Calculated properties

Task: estimate the SCAN result for an AcOH(110) slab (F4̄3m) (4.1 Å thick).
Answer: calculated VBM–CBM gap 3.6 eV

Task: estimate the r2SCAN meta-GGA result for SrH₂PbO₂Br₂ (Cm).
Answer: electron effective mass 0.58 m_0

Task: estimate the PET-OMat-S (machine-learned potential) result for an InBaP(100) slab (Pnma) (11.4 Å thick).
Answer: surface energy per unit area 0.6 J/m^2

Q: What does PET-OMat-S (machine-learned potential) give for a neutral N vacancy (site 3 of 4) in B3N2As (P3m1) (48-atom cell, from the pure elements)?
A: The ΔEf is 5.6 eV.

Task: estimate the DFT (PBEsol) result for an In₃YMg₂(100) slab (Cmmm) (6.8 Å thick) (remark: doubtful).
Answer: mean density of states in a window of roughly ±0.2 eV centred on EF 0.606 states/eV per atom

Q: What does HSE06 hybrid DFT give for Pt replacing Pd (PtPd) in PdRhY₂ (P4/mmm) (substituted fraction x = 1/8)?
A: The substitution energy is -0.7 eV.

Q: What does optB88-vdW give for a Rh₅ZrSc₄(110) slab (P4/mmm) (4.5 Å thick) (remark: doubtful: it includes the strain energy of another functional's geometry)?
A: The surface energy per unit area is 1.7 J/m^2.

Task: estimate the r2SCAN meta-GGA result for Pb substituting for Ir in Mo3Ir (Pm-3n) (6.25% Pb).
Answer: unit-cell edge length a 4.980 angstrom, average distance from the dopant site to its 12 nearest neighbors 2.855 angstrom and relative change in volume per atom 0.748 %

Task: estimate the optB86b-vdW result for an isolated sheet of PbLa₂I₂ (P3̄m1) (3-layer-thick film).
Answer: E_vac − E_CBM 4.3 eV

Task: estimate the DFT (PBEsol) result for La₄CSe₃ (P2/c).
Answer: mean density of states in a window of roughly ±0.4 eV centred on EF 0.395 states/eV per atom

Task: estimate the DFT (PBEsol) result for Zr replacing Ta (ZrTa) (8-fold site) in W₄NbTa₂ (Cm) (substituted fraction x = 1/8).
Answer: mean density of states in a window of roughly ±0.4 eV centred on EF 0.692 states/eV per atom

Q: What does HSE06 hybrid DFT give for a sheet of CaTlBr3 (P21/m) (2 layers)?
A: The ionization potential (IP) is 7.0 eV.